Calculated properties

wurtzite BeO (P63mc), vacancy of Be next to a vacancy of O, charge 0, atom: Be with 3 O at 1.54 to 1.56 Å, 2.0 Å from the defect by r2SCAN ΔSCF (remark: such values missed their lab check, which had only other elements; functionals differ on Be's initial-state shifts) → initial-state part of the Be 1s shift (relative to the perfect crystal) 0.65 eV, final-state (screening) part of the Be 1s shift (relative to the perfect crystal) 0.24 eV